First-principles data

| crystal | system | functional | remark | result |
|---|---|---|---|---|
| SiC (polytype 3C, space group F-43m, dopant Be, Si-site dopant occupancy 6.25%, concentration 3.0×10²¹ cm⁻³) | periodic array of neutral dopants, at the undoped r2SCAN lattice, site symmetry -43m, no spin-orbit coupling | r2SCAN meta-GGA | the same calculation in HSE06 missed its lab check; another form is close in energy, and other methods may prefer it | theoretical ΔEg (undoped host, same hole density, jellium background) 0.153 eV; m*h,opt of the undoped host at matched carrier density with jellium compensation 0.778 m0; unscreened plasma energy Ep of the host crystal with the same hole density compensated by jellium instead of dopant ions 3.27 eV |
| Zn2SnO4 (P4122) with Ga on 6.25% of the Zn sites (1.5×10²¹ cm⁻³) | periodic array of neutral dopants, site beside 6 O, at the undoped r2SCAN lattice, site symmetry 2, no spin-orbit coupling | HSE06 on r2SCAN geometries | this method missed its lab check; another form is close in energy, and other methods may prefer it | theoretical carrier-induced bandgap shift at matched electron density (undoped host, uniform neutralising background) -0.165 eV; shift of the absorption edge to higher energy in the dopant-free host with the same number of extra electrons in jellium 1.274 eV; optical mass m_opt with the donors replaced by host atoms and jellium at the same free-electron count 0.440 m0; intraband plasma frequency of the pure host at equal electron doping with a homogeneous neutralizing background 2.20 eV |
| anatase TiO2 (I41/amd) with H on 1.56% of the O sites (9.1×10²⁰ cm⁻³) | periodic array of neutral dopants, at the undoped r2SCAN lattice, no spin-orbit coupling | LAK on r2SCAN geometries | the same calculation in HSE06 missed its lab check | theoretical carrier-induced bandgap shift at matched electron density (undoped host, uniform neutralising background) 0.041 eV; optical mass m_opt with the donors replaced by host atoms and jellium at the same free-electron count 0.906 m0; intraband plasma frequency of the pure host at equal electron doping with a homogeneous neutralizing background 1.18 eV |
| F-43m ZnSe host with chlorine incorporated at 3.12% of the selenium lattice positions (6.9×10²⁰ cm⁻³) | periodic array of neutral dopants, at the undoped r2SCAN lattice, no spin-orbit coupling | r2SCAN meta-GGA | the same calculation in HSE06 missed its lab check | theoretical carrier-induced bandgap shift at matched electron density (undoped host, uniform neutralising background) -0.016 eV |
| CdTe (F-43m) with I on 3.12% of the Te sites (4.5×10²⁰ cm⁻³) | periodic array of neutral dopants, at the undoped r2SCAN+rVV10 lattice, no spin-orbit coupling | TASK on r2SCAN geometries | the same calculation in HSE06 missed its lab check | theoretical carrier-induced bandgap shift at matched electron density (undoped host, uniform neutralising background) -0.032 eV |
| F-43m InSb host with sulfur incorporated at 3.12% of the antimony lattice positions (4.5×10²⁰ cm⁻³) | periodic array of neutral dopants, at the undoped r2SCAN+rVV10 lattice, no spin-orbit coupling | HSE06 on r2SCAN geometries | this method missed its lab check | theoretical carrier-induced bandgap shift at matched electron density (undoped host, uniform neutralising background) -0.012 eV |
| sulfur-doped cubic BN (space group F-43m), 6.25% N-site substitution, 5.3×10²¹ cm⁻³ | periodic array of neutral dopants, at the undoped r2SCAN lattice, no spin-orbit coupling | r2SCAN meta-GGA | the same calculation in HSE06 missed its lab check | theoretical carrier-induced bandgap shift at matched electron density (undoped host, uniform neutralising background) -0.047 eV; optical mass m_opt with the donors replaced by host atoms and jellium at the same free-electron count 0.478 m0; intraband plasma frequency of the pure host at equal electron doping with a homogeneous neutralizing background 3.91 eV |